Simulation summary

We ran harmonic transition-state theory on RPBE//rev-vdW-DF2 on the reaction RuCp2* + H* → Ru(Cp)* + CpH* on Ru(10-11) (remark: the path may rise further; a lower path, on which other bonds change too, may exist; only an estimate, as no saddle converged) and found that its log10 of the forward rate coefficient in s⁻¹ per surface site at 200 °C, for unit coverages of the reactants is -3.2, its log10 of the forward rate coefficient in s⁻¹ per surface site at 300 °C, for unit coverages of the reactants is -0.4, its log10 of the forward rate coefficient in s⁻¹ per surface site at 400 °C, for unit coverages of the reactants is 1.6 and its log10 of the reverse rate coefficient in s⁻¹ per surface site at 300 °C, for unit coverages of the reacting species is -15.2.
When the reaction Al(N(CH3)2)(CH3)* → Al(N(CH3)2)* + CH3* on Mo(111) is calculated with harmonic transition-state theory on RPBE//rev-vdW-DF2, the decadic logarithm of the forward rate coefficient in s⁻¹ at 200 °C is 10.6, the decadic logarithm of the forward rate coefficient in s⁻¹ at 300 °C is 11.2, the decadic logarithm of the forward rate coefficient in s⁻¹ at 400 °C is 11.6 and the log10 of the reverse rate coefficient in s⁻¹ per surface site at 300 °C, for unit coverages of the reacting species is 10.5.